{"formula": "hydroxylated α-cristobalite SiO₂(101) with 4.9 single silanols per nm²", "case": "etch step (*O)2SiF2 + CF2(g) → (*O)SiF2-CF2-*O (CF2 inserting into the Si-O back bond; once the site has reacted with 1 HF), 1.63 nm² cell", "xc": "ωB97M-V//r²SCAN+rVV10 with a CCSD(T) cluster correction", "remark": "not checked against measurements", "E_ads before reaction (negative = bound) [eV]": -0.34, "reaction energy ΔEr from the isolated reactants to the product [eV]": -0.70}
{"formula": "aqueous oxidation of the Si-Si bond of SiH-Si under the dimer of a nine-atom cage cut from Si(100) and capped with H (a cluster model of silicon) by peracetic acid", "case": "3 further explicit waters, etchant at 1 mol/L, one-step oxidation", "xc": "ωB97M-V/C-PCM//B3LYP-D4", "remark": "this method missed its lab check", "ΔG‡ at 25 °C (maximum rise in G from the reactants or any prior minimum) [kJ mol⁻¹]": 128.2, "log10 of the pseudo-first-order Eyring rate constant per bond in s⁻¹ at 25 °C and 1 mol/L etchant": -9.7}
{"formula": "adsorbed niobium cluster of 4 atoms on single-layer WSe₂", "case": "lowest form found, unreacted with the surface", "xc": "rev-vdW-DF2", "remark": "the same calculation in r2SCAN+rVV10 missed its lab check; the program warned about an electronic state", "average binding energy per atom of the supported cluster, free-atom reference (positive = bound) [eV]": 4.45}
{"formula": "ZrC", "sg": "Fm-3m, no. 225", "case": "cleavage along the (111) plane, cut between atomic planes 1.36 Å apart, with Zr outermost on one side and C on the other", "xc": "r2SCAN", "remark": "the electronic state may change as the cut opens; r2SCAN probably overstates the clean faces' magnetism", "unrelaxed separation energy at an opening displacement of 1.05 Å [J/m^2]": 5.443, "unrelaxed separation energy at an opening displacement of 1.4 Å [J/m^2]": 7.226, "unrelaxed separation energy at an opening displacement of 1.9 Å [J/m^2]": 9.288, "unrelaxed separation energy at an opening displacement of 2.6 Å [J/m^2]": 10.004, "unrelaxed separation energy at an opening displacement of 3.6 Å [J/m^2]": 10.672, "rigid separation energy in the large-separation limit [J/m^2]": 10.950}
{"formula": "clean (100)-oriented TiN surface", "case": "reaction [C4H7O]* + MoCl5 → Cl* + [C4H7O]MoCl4* at a full inhibitor layer of butanal (bound by butanal → C4H7O* + ½ H2; 5.6 per nm²), 1.78 nm² cell", "xc": "optB88-vdW//r²SCAN+rVV10", "remark": "not checked against measurements; other bonds change too", "final-state energy with products adsorbed, relative to reactants at infinite separation [eV]": -2.36}
{"formula": "InGaZnO₄", "sg": "P2/m, no. 10", "case": "magnesium–vacancy complex (MgZn–VZn), Ga and Zn ordered in rows, charge -1, spin 1/2, about C1 symmetry, nucleus: Zn with 4 O at 1.97 to 1.99 Å, 1.99 Å from the atom with the most spin", "xc": "DD-PBE0 on HSE06 geometries", "remark": "this charge is never the stable one; the isotropic part lacks core polarization", "a_iso(⁶⁷Zn) [MHz]": -15.5, "⁶⁷Zn anisotropic hyperfine constant b (A∥ = a + 2b) [MHz]": -1.16}
{"formula": "c-In₂O₃", "case": "nitrogen–vacancy complex (NO–VIn), charge +4, C1 symmetry, local vibrational mode: the 2nd highest of 6 found about its light atoms", "xc": "RPBE at r²SCAN's lattice", "remark": "its lab check passed, but had no case like this; further local modes may be missing", "harmonic wavenumber ν̃ [cm⁻¹]": 1261}
{"formula": "CH2CHCHCH adsorbed on Si-terminated C54-TiSi2(111)", "xc": "rev-vdW-DF2", "remark": "this method missed its lab check; the surface itself rearranges", "ΔE_form (ref. CH₄(g) and H₂(g)) [eV]": 3.80}
{"formula": "reaction Ru(PhEt)(chd)* → Ru(PhEt)* + chd* on Ru(10-15)", "case": "PhEt: ethylbenzene, chd: 1,3-cyclohexadiene", "xc": "harmonic transition-state theory on RPBE//rev-vdW-DF2", "remark": "a bond is so stretched that an adsorbate may be little more than its pieces", "log10 kf(200 °C) in s⁻¹": 6.5, "log10 kf(300 °C) in s⁻¹": 7.7, "log10 kf(400 °C) in s⁻¹": 8.6}
{"formula": "amorphous Ga₂O₃", "case": "O atom (bonded to 3 Ga; 3.84 Å from the defect) at interstitial H (charge -1; as a hydroxyl; nearest metals Ga at 2.4 Å, Ga at 2.7 Å, Ga at 3.6 Å, Ga at 3.7 Å and Ga at 3.7 Å)", "xc": "r2SCAN", "remark": "not checked against measurements; a learned potential made the glass; metals trap two of the electrons, and in HSE06 such forms are almost never as stable as charge +1; without the cell's charged background, about 0.2 eV higher per unit of positive charge; with the core hole its sign may differ", "initial-state O 1s core-level shift (CLS) from the mean O binding energy in the defect-free film [eV]": -0.19, "defect-induced initial-state shift in the O 1s binding energy of the same atom [eV]": 0.04}
{"formula": "single layer of SnS-type GeS", "case": "at +2% strain along the armchair axis with the other axis held, in a form with the polar displacement turned along the zigzag axis, on the polar form's lattice", "xc": "r2SCAN", "remark": "not checked against measurements", "total energy with respect to the polar structure [meV per 4-atom cell]": 1077.05}
{"formula": "freestanding ZrO₂ membrane with (100) faces and 6 cation layers, derived from the antipolar orthorhombic Pbca polymorph", "case": "indexed on a 10.1 × 5.3 × 5.1 Å cell, 2×1 cell, bare", "xc": "r²SCAN+rVV10", "remark": "not checked against measurements", "tensile (+) or compressive (−) surface stress along the cell's 10.17 Å axis [N/m]": 0.12, "surface stress ⊥ 10.17 Å cell edge (+ tensile, − compressive) [N/m]": 2.19, "magnitude of the shear component of the surface stress along the 10.17 Å axis [N/m]": 1.67}
{"formula": "pyridine adsorbed on bare NiSi(010), in the setting Pnma, whose b is the shortest axis", "case": "coverage 0.89 per nm², intact", "xc": "rev-vdW-DF2", "remark": "not checked against measurements; may include a relaxation of the slab itself; the thin slab distorts; the surface is metastable, as it has a lower form", "adsorption energy, defined as E(adsorbate/surface) − E(surface) − E(free adsorbate) [eV]": -1.89}
{"formula": "orthorhombic GeSe", "case": "tantalum-for-germanium substitution (TaGe)", "xc": "DD-RSH-CAM", "distance between Ta and its nearest neighbor Se in the +3 charge state [Å]": 2.37, "off-center distance of the Ta dopant, charge state +3 [Å]": 2.21, "distance between Ta and its nearest neighbor Se in the +2 charge state [Å]": 2.61, "off-center distance of the Ta dopant, charge state +2 [Å]": 0.55, "distance between Ta and its nearest neighbor Se in the +1 charge state [Å]": 2.60, "off-center distance of the Ta dopant, charge state +1 [Å]": 0.60}
{"formula": "a-InGaZnO (In:Ga:Zn = 1:2:1)", "case": "O atom (bonded to 1 In and 3 Ga at 1.84 to 2.39 Å), defect-free, quenched sample 3", "xc": "r2SCAN", "remark": "such values missed their lab check; a learned potential made the glass", "¹⁷O C_Q [MHz]": 3.06, "EFG asymmetry parameter η": 0.77}
{"formula": "otherwise H-covered Ge(110)", "case": "reaction GeH4(g) → GeH3* + H* (dissociative adsorption) at two bonded surface atoms (bare Ge and bare Ge), 1.36 nm² cell", "xc": "transition-state theory on RPBE//r²SCAN+rVV10", "remark": "r2SCAN+rVV10 missed its lab check on barriers", "log10 of the reaction rate per free site in s⁻¹ from the gas at 1 Torr and 300 °C": -6.6, "log10 of the reaction rate per free site in s⁻¹ from the gas at 1 Torr and 400 °C": -5.2, "log10 of the reaction rate per free site in s⁻¹ from the gas at 1 Torr and 500 °C": -4.1}
{"formula": "hydrogenated amorphous Si network (H₁₂Si₁₀₈) in which 10% of the atoms are H", "case": "reaction Si-Si + H2O → Si-OH + H-Si of one molecule with one Si-Si bond, at one 2.43 Å bond picked for a low transition state and for a low product, with the attacked Si bonded to 4 Si, and the leaving Si to 4 Si at angles of 62°, 91° and 119° to the bond", "xc": "PBE0-D3(BJ) on r²SCAN+rVV10 geometries", "remark": "the same calculation in r2SCAN+rVV10 missed its lab check on reaction energies; a learned potential made the glass; some cells of the glass have a lower form", "energy of reaction from the separated gas molecule and glass, negative when energetically favored [eV]": -1.86}
{"formula": "t-Hf₀.₅Zr₀.₅O₂ (space group P42/nmc) co-doped with 12.5% Y and 6.25% Ge on cation sites plus 3.12% compensating V_O per O site", "case": "stress-free, one quasi-random Hf13Zr13Y4Ge2O62 cell", "xc": "HSE06 on r²SCAN+rVV10 geometries", "remark": "not checked against measurements", "calculated band gap (counting any defect levels) [eV]": 5.52}
{"formula": "AlN(0001) with 75% of the surface Al atoms bearing NH₂ and 25% bearing NH₃", "case": "reaction N-H* + MoF6 → N-MoF5* + HF, 1.00 nm² cell, gas at 10 Pa", "xc": "transition-state theory on ωB97M-V//r²SCAN+rVV10", "remark": "not checked against measurements; other bonds change too; the polar slab has an unscreened field", "−kB d ln k_des/d(1/T) of the gaseous product at 250 °C [eV]": 0.52, "250 °C desorption rate constant of the gaseous product, as log10(k/s⁻¹)": 10.0}
{"formula": "gaseous MoO(OEt)", "case": "name: ethoxooxomolybdenum", "xc": "ωB97X-D3(BJ)", "shortest distance from the central molybdenum atom to a ligand oxygen atom [Å]": 1.675, "longest Mo–O distance from the central atom to a ligand [Å]": 1.877, "bond angle ∠(O–Mo–O) [°]": 140}
{"formula": "ferroelectric orthorhombic HfO₂", "case": "hafnium vacancy defect (VHf), net spin 0 μB at charge -2 and 1 μB at charge -3, in a metastable form at charge -2", "xc": "r2SCAN", "remark": "a lower electronic state was found; one charge is never the lowest (negative U); such values missed their lab check", "Franck–Condon shift dFC in charge state -2, from the geometry of charge state -3 [eV]": 1.07, "electron–phonon coupling strength (Huang–Rhys factor) in charge state -2, from the geometry of charge state -3": 22, "effective phonon energy ħΩ in charge state -2, along the -2/-3 configuration coordinate [meV]": 43, "effective phonon energy ħΩ in charge state -3, along the -2/-3 configuration coordinate [meV]": 27}
{"formula": "otherwise chlorine-terminated Si(001)-2×1 surface", "case": "reaction Si3H8(g) → SiH(SiH3)2* + H* (dissociative adsorption) at the two atoms of one dimer (bare Si and bare Si), 2.36 nm² cell", "xc": "RPBE//r²SCAN+rVV10", "remark": "r2SCAN+rVV10 missed its lab check on barriers", "activation energy from the adsorbed state [eV]": 0.18, "energy of the activated complex with the isolated reactants taken as zero [eV]": 0.44, "reverse activation barrier Ea,r [eV]": 1.69, "overall energy barrier (largest rise from any state to a subsequent one) [eV]": 0.44}
{"formula": "the gas-phase dissociation ZnH(NMe2)⁻ → Zn(NMe2)⁻ + H", "xc": "ωB97M-V//ωB97X-D3(BJ)", "remark": "not checked against measurements; the ion is at best metastable", "reaction energy for dissociation at 0 K [eV]": 1.85}
{"formula": "argon–mercury neutral-atom pair in isolation", "case": "lowest electronic state found, relative to the separate atoms", "xc": "scalar-relativistic r²SCAN", "remark": "not checked against measurements", "E_int at R = 0.7 Å [eV]": 677.2, "E_int at R = 0.8 Å [eV]": 408.1, "E_int at R = 0.9 Å [eV]": 253.4, "E_int at R = 1 Å [eV]": 163.0, "E_int at R = 1.1 Å [eV]": 107.9, "E_int at R = 1.2 Å [eV]": 72.82}
{"formula": "attack of HF in water that breaks the Si-Si bond of Si(GeH₃)₂(OH)-SiH₃ (a model cluster for SiGe)", "case": "3 further explicit waters, etchant at 1 mol/L, an alternative to the lowest path found, associative path", "xc": "PBE0-D3(BJ)/SMD//B3LYP-D4", "remark": "this method missed its lab check", "ΔG‡ at 25 °C (maximum rise in G from the reactants or any prior minimum) [kJ mol⁻¹]": 98.7}
{"formula": "Mg-substituted GaAs (F-43m, 3.7% Mg occupancy on the Ga site, 8.1×10²⁰ cm⁻³)", "case": "periodic array of neutral dopants, at the undoped r2SCAN lattice, no spin-orbit coupling", "xc": "TASK on r²SCAN geometries", "remark": "not checked against measurements", "VBM position above EF in the charged, jellium-compensated undoped cell with the same hole count [eV]": 0.263}
{"formula": "a-InGaZnO (In:Ga:Zn = 1:3:2)", "case": "O atom (bonded to 1 In, 2 Ga and 1 Zn; 2.75 Å from the defect) at an O vacancy holding two H (charge +2; as one H on metal and a hydroxyl; the missing O was bonded to 1 In, 1 Ga and 2 Zn; nearest metals Ga at 1.7 Å, Zn at 2.1 Å, Zn at 2.3 Å, In at 2.8 Å and Ga at 3.5 Å)", "xc": "r2SCAN", "remark": "not checked against measurements; a learned potential made the glass; without the cell's charged background, about 0.2 eV higher per unit of positive charge; with the core hole its sign may differ", "initial-state O 1s core-level shift (CLS) from the mean O binding energy in the defect-free film [eV]": 0.17, "defect-induced initial-state shift in the O 1s binding energy of the same atom [eV]": 0.45}
{"formula": "N_O defect in a-In-Ga-O (In/Ga = 1/2)", "case": "at an O site originally bonded to Ga at 1.84 Å, In at 2.11 Å, In at 2.19 Å, Fermi level at the conduction band minimum, against ½N2 and ½O2", "xc": "HISS", "remark": "a learned potential made the glass; not checked against measurements, and a related check on crystals missed; one site in one model", "E^f (q = -1) [eV]": 3.34}
{"formula": "the reaction CH3CH2C(O)CHCHCCHCH* + O* → CH3CH2C(O)CCHCCHCH* + OH* on Mo(110)", "xc": "r²SCAN+rVV10//rev-vdW-DF2", "remark": "the same calculation in rev-vdW-DF2 missed its lab check", "transition-state energy relative to the separately adsorbed reactants [eV]": 1.46}
{"formula": "Ni occupying a Si site at the coincidence-site-lattice Σ5 (210)[001] symmetric tilt boundary in fluorite NiSi₂", "case": "one antisite atom per 1.30 nm²", "xc": "r2SCAN", "remark": "not checked against measurements; the cut leaves faces that lie above the crystal's plain ones", "Rice-Wang change in cleavage energy per antisite atom, negative when the antisite atom embrittles, with the atom kept in the surface site it has on cleavage [eV]": 1.18, "change in the work of separation per area (antisite atom left where the cleavage finds it) [J/m²]": 0.15, "free-surface segregation energy from a substitutional site in bulk NiSi2 (negative if bound) (antisite atom left where the cleavage finds it) [eV]": 0.97}
{"formula": "wurtzite AlN with Zn on 16.7% of the cation sites and Ge on 16.7% of the cation sites", "case": "stress-free, one quasi-random Al32Zn8Ge8N48 cell, single domain", "xc": "r2SCAN", "remark": "the same calculation in r2SCAN+rVV10 missed its lab check", "piezo coefficient d33 [pm/V]": 3.7, "piezo coefficient d31 [pm/V]": -1.7, "piezo coefficient d15 [pm/V]": -2.9, "d33,f with in-plane substrate clamping, along c [pm/V]": 2.79}
{"formula": "gas-phase dissociative ionization e⁻ + GeMe3(iPr) → GeMe2(iPr)⁺ + CH3 + 2 e⁻", "xc": "ωB97M-V//ωB97X-D3(BJ)", "remark": "not checked against measurements", "minimum energy thermochemically required for the reaction at 0 K [eV]": 9.58}